At the r2SCAN meta-GGA level, the (100) face of Pb1 Pd1 Sr1 (Pnma, #62) shows a work function of 2.50 eV.
According to r2SCAN+rVV10, Bi2 Ge1 S4 (R3m, #160) has a volume of 24.6 Å³/atom.
According to r2SCAN+U, Rb1 Te1 Tl1 (Pnma, #62) has a calculated band gap of 1.45 eV.
According to the Boltzmann equation for a metal (on r2SCAN's electron-phonon coupling, with PBEsol's spin-orbit correction), Hf1 Pd5 (Cmmm, #65) has a mean free path of electrons at 300 K in r2SCAN, with any correction for spin-orbit coupling of 27.8 nm, a phonon-limited resistivity at 300 K in r2SCAN, with any correction for spin-orbit coupling of 6.93 μΩ cm, a resistivity at 300 K of a square wire 8 nm wide in r2SCAN, with any correction for spin-orbit coupling of 27.9 μΩ cm, a Drude lifetime of the electrons at 300 K in r2SCAN, with any correction for spin-orbit coupling of 41.0 fs, a ratio of the highest to the lowest resistivity by direction of 1.52 and a phonon-limited resistivity at 300 K along the best direction of 6.04 μΩ cm.